Simulation summary

Formula & Symmetry & Case & expt. & Method & Remark & Result \\
\hline
tetragonal AgGaMn2Se4 & I-42m, tetragonal & - & - & PET-OMat-S+D3(BJ) (machine-learned potential) & not the ground state & average volume per atom 24.5 Å3/atom \\
tetragonal PbS4Si & I-4, tetragonal & - & - & DFT (r2SCAN) & - & calculated electronic band gap 1.19 eV \\
gamma-CuTi-type AgTi & - & +2.4% uniaxial strain along [110], other dimensions held & - & DFT (r2SCAN) & - & lowest zone-center optical phonon frequency (negative if imaginary) 86.02 cm-1 \\
trigonal ordered Mg0.5Cd0.5S & P3m1, trigonal & - & - & DFT (r2SCAN) & - & ΔE (vs. P-4m2 phase) -0.24 meV atom⁻¹ \\
cubic ordered Ba0.25Sr0.75O & Pm-3m, cubic & - & - & DFT (LDA) & - & calculated electronic band gap 2.35 eV \\
Te2O2SeS & Pm & - & - & MACE-MPA-0+D3(BJ) (machine-learned potential) & doubtful: the cell and its end members may not have kept one structure & enthalpy of mixing ΔH_mix from the P21/m end members TeOSe and TeOS -4.570 meV atom⁻¹ \\
cubic AlO6RuSr2 & Fm-3m, cubic & - & - & BLYP+SOC & not the ground state & DOS within ~0.2 eV of EF 0.247 states/eV per atom; largest single-site spin moment (m_max) 1.691 μ_B; largest magnitude of the atomic orbital moment μL 0.033 μ_B \\
trigonal Al3Ga2InSb6 & P3m1, trigonal & +2% biaxial strain in the (11-20) plane & - & AM05 & - & average volume per atom 31.0 Å3/atom \\
orthorhombic indium oxide (In2O3) & Pbcn, orthorhombic & +4.5% biaxial strain in the (001) plane & unstrained In2O3 (bixbyite, Ia-3): band gap = 2.93 eV & hybrid DFT (HSE06) & - & calculated electronic band gap 1.93 eV \\
Ni3Ag & Pm-3m & - & - & rVV10 & - & bulk modulus K 158 GPa \\
monoclinic AlLa2LuO6 & P2_1/c, monoclinic & on the lattice of La2LuScO6 & - & DFT (r2SCAN) & - & average nearest-neighbour interatomic distance 2.118 Å; mean bond length between the Al site and its 6 nearest neighbours 2.007 Å \\
Se2S & C2 & +0.5% biaxial strain in the (010) plane & - & r2SCAN+D3(BJ) & doubtful: it relaxed to a cell whose proportions differ from the given one's by over 8% & lowest zone-center optical phonon frequency (negative if imaginary) 109.4 cm-1 \\
orthorhombic Al2Mg5Ti & C222, orthorhombic & - & - & DFT-PBEsol & - & average volume per atom 19.5 Å3/atom \\
rhombohedral CoCu3 & R-3m, rhombohedral & - & - & DFT (r2SCAN) & - & lowest zone-center optical phonon frequency (negative if imaginary) 48.63 cm-1 \\
CaInSnH & P3m1 & - & - & rSCAN & - & harmonic mean of the directional hole effective masses 0.113 mₑ \\
ZrNb2Si2C5 & R3m & - & - & PET-OMat-S (machine-learned potential) & doubtful: the cell is unstable against strain in DFT & bulk modulus K 173 GPa \\
cubic CuMgRhSc & F-43m, cubic & - & - & OFR2 & - & average volume per atom 15.6 Å3/atom \\
Ta2VMo & Fm-3m & - & - & BLYP & - & C44 39.12 GPa; VRH Poisson's ratio 0.386; polycrystalline longitudinal sound velocity 4.625 km s⁻¹; vt (polycrystal) 1.995 km s⁻¹; Debye temperature derived from elastic moduli 261.0 K \\
rhombohedral IrRbSe2 & R3m, rhombohedral & - & - & hybrid DFT (HSE06) & - & calculated smallest direct gap 2.134 eV \\
orthorhombic Al5InP6 & C222, orthorhombic & on the lattice of InAl5As6 & - & hybrid DFT (HSE06) & - & calculated smallest direct gap 2.490 eV \\
rhombohedral ordered Ge0.375Si0.625 & R3m, rhombohedral & +1.6% uniaxial strain along [0001] & - & DFT (r2SCAN) & - & lowest zone-center optical phonon frequency (negative if imaginary) 64.97 cm-1 \\
orthorhombic HfMn3Ti2V6 & Immm, orthorhombic & -2.4% biaxial strain in the (001) plane & - & DFT (r2SCAN) & - & distance from titanium to the furthest atom in its first coordination sphere 3.054 Å; out-of-plane strain normal to (001) 1.954 % \\
tetragonal CsNa2S4Sb & I-42m, tetragonal & - & - & DFT (r2SCAN) & - & average volume per atom 30.1 Å3/atom \\
monoclinic Al6MoTi4W & C2/m, monoclinic & +0.8% uniaxial strain along [010] & - & DFT (r2SCAN) & without LO-TO splitting & maximum zone-center phonon frequency (no LO-TO splitting) 364 cm-1 \\